When a vanadium substitutional on Si next to a F substitutional on C in 4H-SiC (4H polytype, charge 0, spin 1, on the hexagonal site of Si and the quasi-cubic site of C, about Cs symmetry, nucleus: F with 1 Si at 1.65 Å and 1 V at 1.95 Å, part of the defect, 1.95 Å from the atom with the most spin) is calculated with hybrid DFT (HSE06), the Voronoi spin population of the atom is 0.044 electrons and the integrated p spin density inside the atomic PAW sphere is 0.008 electrons.
When Si$_{\mathrm{Hf}}$-Al$_{\mathrm{Hf}}$ in monoclinic HfO$_2$ (charge 0, spin 1/2, about C1 symmetry, nucleus: Hf with 7 O at 2.05 to 2.20 Å, 2.2 Å from the atom with the most spin) is calculated with hybrid DFT (HSE06) (remark: a lower, rearranged state exists), the Voronoi spin population of the atom is -0.011 electrons, the integrated p spin density inside the atomic PAW sphere is -0.001 electrons and the d contribution to the site's PAW-sphere spin magnetisation is -0.010 electrons.